DFT results

cubic Nb (space group Im-3m, no. 229), impurity-diffusion jump of one tantalum atom into a neighboring niobium vacancy, jump distance 2.86 Å, fractional displacement (0.5, 0.5, 0.5); DFT (PBEsol) (remark: not checked against measurements); forward hop barrier: 0.76 eV
beta-Si₃N₄, iron at an interstitial site (Feᵢ), charge +2, spin 2, about Ci symmetry, nucleus: N with 3 Si at 1.76 to 1.78 Å and 1 Fe at 2.38 Å, 2.38 Å from the atom with the most spin, mean of 6 alike; DD-PBE0 on HSE06 geometries; isotropic hyperfine parameter A_iso of ¹⁴N: 2.49 MHz; b(¹⁴N) in A∥ = a + 2b: 0.80 MHz; ¹⁴N NQCC: -1.17 MHz; Voronoi atomic spin population ρ: 0.036 electrons
antipolar orthorhombic (Pbca) HfO2 with Ta on 12.5% of the cation sites and N on 6.25% of the anion sites, stress-free, one quasi-random Hf28Ta4O60N4 cell; r²SCAN+rVV10; cell volume normalised by the number of cation sites: 32.64 Å³
H-terminated Si(110), neutral In atom on Si's site, A_cell = 1.25 nm²; HSE06-D3(BJ)//r²SCAN+rVV10 (remark: its electronic state is in doubt; its k-points omit Γ, so the gap may be too wide); theoretical gap of the thin slab with its surface states (with In in the sixth atomic layer): 0.19 eV; highest occupied level of the slab (with In in the sixth atomic layer, relative to vacuum): -5.09 eV; lowest unoccupied level of the slab (with In in the sixth atomic layer, relative to vacuum): -4.90 eV
elementary step *Ti(NH)F₃ → *Ti(HF)NF₂ on the N/Ti-terminated (100) surface of TiN; RPBE//rev-vdW-DF2 (remark: this method puts whole depositions too far uphill; a bond is so stretched that an adsorbate may be little more than its pieces); reaction energy at infinite separation of the adsorbed species: 2.13 eV
pristine Cu(111), (cyclopentadienyl)tris(dimethylamido)hafnium adsorbed on a full inhibitor layer of pyridine (bound by pyridine → C5H4N* + ½ H2; 4.7 per nm²), cell footprint 1.48 nm², gas pressure set to 10 Pa; transition-state theory on optB88-vdW//r²SCAN+rVV10 (remark: not checked against measurements; with estimated vibrations); log10 of the equilibrium site occupancy (fraction of sites) by the intact molecule at 250 °C, neglecting reactions: -8.2
gas-phase DEA reaction WCl(OH) + e⁻ → W(OH) + Cl⁻; B2GP-PLYP-D3(BJ)//ωB97X-D3(BJ) (remark: not checked against measurements; a ground state's spin is unsure); thermodynamic threshold energy at 0 K: 1.45 eV
amorphous HfO₂ surface with OH at an areal density of 6.7 nm⁻², surface Hf atom (bonded to 6 O, and to S of the adsorbate; 3.3 Å below the adsorbate-free surface's top heavy atom) beside intact adsorbed EtSH, adsorption density 0.84 nm⁻²; HSE06 ΔSCF on r²SCAN+rVV10 geometries (remark: its lab check passed, but had no case like this; one small patch, and a learned potential made the glass; less sure for a transition metal in a compound); hafnium 4f7/2 core-electron binding energy shift (ΔCEBE) from the same level in the substrate: 0.23 eV
the reaction Mo(N(CH3)2)2* + H* → Mo(N(CH3)2)* + HN(CH3)2* on Mo(110); harmonic transition-state theory on optB88-vdW//rev-vdW-DF2 (remark: the same calculation in rev-vdW-DF2 missed its lab check on barriers; the saddle is only one stage's, and another may be higher; DFT didn't follow the whole path); log10(k_f/s⁻¹) at 200 °C, per site at unit coverages: -6.2; log10(k_f/s⁻¹) at 300 °C, per site at unit coverages: -2.8; log10(k_f/s⁻¹) at 400 °C, per site at unit coverages: -0.4; log10 of the reverse reaction rate per site in s⁻¹ at unit coverages and 300 °C: 9.2
hexagonal SiC (space group P6₃mc, no. 186), N occupying the C lattice site at a (4,4)-type quadruple Shockley fault lying in the (0001) plane, 4H stacking, Zhdanov indices ordered towards the Si face, total charge +1 e; PBEsol on rescaled r²SCAN geometries (VASP) (remark: not checked against measurements; uncertain by about 0.01 eV from the potential step across the fault); segregation energy (on the site nearest the fault plane, negative if bound, from the bulk's hexagonal site, from the side of the polar fault on which the guest's energy is lower): 0.124 eV; segregation energy (on the lowest site near the fault, negative if bound, from the bulk's hexagonal site, from the side of the polar fault on which the guest's energy is lower): 0.088 eV
cristobalite-like GeSe₂ (space group I-42d, no. 122), chlorine substituting for selenium (Cl_Se); DD-RSH-CAM (remark: this method missed its lab check); maximum stable charge state, q_max: 1 e; lowest stable charge state: -1 e
the reaction Ir(acac)3* + O* → Ir(acac)2* + CH3C(O)2CHC(CH3)O* on Ir(111), acac: acetylacetonate; r²SCAN+rVV10//rev-vdW-DF2 (remark: this method puts whole depositions too far uphill); reaction energy at infinite separation of the adsorbed species: -0.99 eV
pristine Co(0001), reaction HfCl4 → HfCl3* + Cl* at a full inhibitor layer of ethanol (bound by EtOH → C2H5O* + ½ H2; 5.4 per nm²), less one molecule per cell,, cell footprint 1.47 nm², gas pressure set to 10 Pa; transition-state theory on rev-vdW-DF2//r²SCAN+rVV10 (remark: not checked against measurements; from a constrained structure, not a true saddle; the inhibitors move aside, over an unknown barrier; the product can fall back, so it assumes a further step that takes 1 s; the reference layer relaxed to a lower form; the top may be a constrained point on the way into the layer; with estimated vibrations); base-10 logarithm of the per-site net rate in s⁻¹ at 150 °C, assuming no competing reactions: -2.8; base-10 logarithm of the per-site net rate in s⁻¹ at 250 °C, assuming no competing reactions: -2.1; base-10 logarithm of the per-site net rate in s⁻¹ at 350 °C, assuming no competing reactions: -2.5
amorphous In-Ga-Zn oxide (In:Ga:Zn = 3:1:2), In atom (with a share of the trapped electrons; neighbours O at 2.16, 2.17 and 2.18 Å; nearest metal Zn at 3.11 Å; 2.23 Å from the defect) at an O vacancy holding one H (charge -1; as H on metal; the missing O was bonded to 2 In and 1 Ga; nearest metals Ga at 1.8 Å, In at 2.2 Å, In at 2.4 Å, Ga at 3.4 Å and Zn at 3.5 Å); r2SCAN meta-GGA (remark: not checked against measurements; a learned potential made the glass; it may ionize in a larger cell; metals trap two of the electrons, and in HSE06 such forms are almost never as stable as charge +1; without the cell's charged background, about 0.2 eV higher per unit of positive charge; with the core hole its sign may differ); In 1s BE shift (initial state only) vs. mean In BE of the defect-free film: -0.06 eV; In 1s binding energy shift without final-state effects, relative to the same atom in the absence of the defect: -0.43 eV
Mo2N (fcc metal with ordered N in half of its octahedral holes)(001) / hcp Ru(0001) junction, lower crystal first, 6:17 ratio of surface cells, max. strain 1.8%, 4° between close-packed directions of adjacent crystals; r2SCAN meta-GGA (remark: this method missed its lab check; an idealized interface); Ru-on-Mo₂N work of adhesion: 3.58 J/m²
H at an interstitial site in amorphous In-Ga oxide (In:Ga = 1:2 at. ratio); HISS (remark: a learned potential made the glass; not checked against measurements); between-sample standard deviation of the +1/-1 thermodynamic transition level, with each charge state at its energetically most favorable site and the -1 state restricted to the hydride: 0.10 eV; standard deviation across samples of the thermodynamic (+1/-1) transition level, each charge state at its most stable site: 0.14 eV
the gas-phase reaction PdBr → Pd + Br; a collision-limit estimate on ωB97M(2)//PBE0-D3(BJ) (remark: not checked against measurements); log10 k_∞ (s⁻¹), upper bound, 200 °C: -11.7; log10 k_∞ (s⁻¹), upper bound, 300 °C: -7.3; log10 k_∞ (s⁻¹), upper bound, 400 °C: -4.1
otherwise clean Ge(001)-2×1, strained by +1.5% in its plane, reaction BH2* → BH* + H* (decomposition of an adsorbed fragment; the group's H moves to a surface Ge atom that is three or more bonds from its site, and its B atom bonds to a surface Ge atom that is bonded to its site) at the two atoms of one dimer (Ge-BH2 and Ge-H), 2.64 nm² cell; rev-vdW-DF2//r²SCAN+rVV10 (remark: r2SCAN+rVV10 missed its lab check on barriers; the surface rearranged as it relaxed); energy barrier: 1.61 eV; reverse reaction barrier: 1.02 eV
electron-induced loss of a singly charged hydrogen cation from gas-phase NHF leaving neutral NF and 2 free electrons; B2GP-PLYP-D3(BJ)//ωB97X-D3(BJ) (remark: not checked against measurements); thermodynamic threshold energy at 0 K: 16.64 eV
gaseous Zr(SiMe3)Cl3⁻, doublet, anion of: trichloro(trimethylsilyl)zirconium; ωB97X-D3(BJ); Hirshfeld atomic charge of Zr: 0.31 e; Hirshfeld charge on the trimethylsilyl ligand: -0.35 e; minimum Hirshfeld atomic charge q(Cl): -0.35 e; maximum Hirshfeld atomic charge q_max(Cl): -0.31 e; Hirshfeld spin density on Zr: 0.81; Hirshfeld spin population on the trimethylsilyl ligand: 0.08
Si2N2O (space group Cmc21), Fe on Si's site, charge 0, spin 2, about C1 symmetry, nucleus: O with 1 Si at 1.62 Å and 1 Fe at 1.77 Å, 1.77 Å from the atom with the most spin; PBEsol on HSE06 geometries; ¹⁷O isotropic hyperfine coupling constant: -7.67 MHz; anisotropic ¹⁷O hyperfine coupling constant b (A∥ = a + 2b): 3.64 MHz; eQV_zz/h at the ¹⁷O nucleus: -4.13 MHz; Voronoi atomic spin population ρ: 0.172 electrons
aqueous cleavage of the Si-Si bond of Si(AsH2)(SiH3)(OH)-SiH3 (a cluster model of silicon with arsenic) by OH⁻, 3 additional explicit water molecules, 1 M etchant, associative mechanism; ωB97M-V/SMD//B3LYP-D4 (remark: this method missed its lab check); Gibbs free energy of the reactant complex relative to the separated reactants at 25 °C: -13.7 kJ mol⁻¹; ΔG‡(TS1) vs. separated reactants (Si–O formation, 25 °C): 40.9 kJ mol⁻¹; Gibbs free energy of the first intermediate (adduct) relative to the separated reactants at 25 °C: 1.5 kJ mol⁻¹; free energy of the Si–Si cleavage transition state TS2 at 25 °C relative to the reactants at infinite separation: 20.9 kJ mol⁻¹; G_rel of intermediate 2 after bond scission and attachment of a new group to the center (25 °C, reference: separated reactants): -2.1 kJ mol⁻¹; Gibbs free energy of TS3 (H transfer) relative to the separated reactants at 25 °C: -1.5 kJ mol⁻¹
InGaZnO₄ (amorphous, bare surface), Cl atom (in Cl5Si2; bonded to Si, and to Zn of the surface) of reacted Si2Cl6 (split into Cl5Si2 (on O and Zn) and Cl (on Ga)), adsorption density 0.86 nm⁻²; r²SCAN+rVV10 (remark: one small patch, and a learned potential made the glass; other products may be lower); Cl–Si bond length: 2.14 Å; length of the Cl-Zn bond to the substrate: 2.48 Å; height above the topmost non-hydrogen atom of the adsorbate-free surface: 0.6 Å
trigonal Ta₂C (space group P-3m1, no. 164), ruthenium diffusing by the vacancy mechanism, Ta sublattice, paired with V_Ta, rich limits at the elemental references or the onset of spontaneous vacancy formation, other compounds not considered; PBEsol on r²SCAN geometries (remark: the same calculation in r2SCAN missed its lab check; a structure wasn't relaxed in its final electronic state; diffusion in real samples may be far faster); Q with thermal equilibrium vacancies (Ta-rich limit): 8.20 eV; Q with thermal equilibrium vacancies (C-rich limit): 7.20 eV